Simulation summary

With r²SCAN, we obtain for Ca2BiSb in R3m a unit-cell parameter a of 4.932 angstrom and a c lattice constant of 19.39 angstrom.

With r²SCAN, we obtain for substitutional O on the F site (site 1 of 6) in PdAgF<sub>6</sub> in P-1 (on 1 of 36 sublattice sites) a unit-cell parameter a of 5.037 angstrom, a b of 4.987 angstrom, a c lattice constant of 10.24 angstrom, a ⟨d<sub>NN</sub>⟩ at the dopant site of 1.863 angstrom and a ΔV<sub>atom</sub>/V<sub>atom</sub> of -0.830 %.

Calculations on PtCuAl<sub>2</sub> in Fm-3m with r²SCAN yield a unit-cell parameter a of 6.026 angstrom.

Calculations on substitutional Se on the O site in BaB<sub>2</sub>PbO<sub>6</sub> in R-3 (on 1 of 24 sublattice sites) with HSE yield a unit-cell parameter a of 5.148 angstrom, a c lattice constant of 18.39 angstrom, a ⟨d<sub>NN</sub>⟩ at the dopant site of 1.997 angstrom and a ΔV<sub>atom</sub>/V<sub>atom</sub> of 3.005 %.